DFT results

Within harmonic transition-state theory on RPBE//rev-vdW-DF2, WO(OH)Cl$_2$(a) → WOCl$_2$(a) + OH(a) at the Si-terminated WSi$_2$(112) surface, tetragonal polymorph (remark: the surface itself rearranges) is found to have a log10 of the forward rate constant in s⁻¹ (200 °C) of 12.9, a log10 of the forward rate constant in s⁻¹ (300 °C) of 13.0, a log10 of the forward rate constant in s⁻¹ (400 °C) of 13.1 and a log10 of the backward rate constant in s⁻¹ (300 °C, per site at unit coverages) of 4.8.